{"formula": "a-InGaZnO (In:Ga:Zn = 3:1:2)", "case": "O atom (bonded to 2 In and 1 Zn; to 2 In and 2 Zn without the defect; 1.65 Å from the defect) at an O vacancy holding two H (charge +2; as one H on metal and a hydroxyl; the missing O was bonded to 2 In and 1 Ga; nearest metals In at 2.1 Å, In at 2.4 Å, Ga at 2.4 Å, Ga at 3.2 Å and Zn at 3.5 Å)", "xc": "DFT (r2SCAN)", "remark": "such values missed their lab check; a learned potential made the glass; the sign means little, as η is near 1", "¹⁷O quadrupole coupling constant (C_Q) [MHz]": 4.12, "η_Q": 0.96}